First-principles data

Mg2Al3InSe8 in #166 was studied in r2SCAN+D3(BJ) (remark: doubtful: it includes the strain energy of another functional's geometry), where its energy of mixing from MgAl2Se4 and MgIn2Se4 in the Fd-3m structure equals 10.46 meV/atom.